First-principles data

PBE0-D3(BJ)//ωB97X-D3(BJ) run on post-abstraction complex for MoO2Br2 + SiCl3 → MoO2Br + SiBrCl3 (gas phase), doublet state (remark: not checked against measurements) finished: relative enthalpy at 298 K (vs. separated reactants) = -65.4 kJ mol⁻¹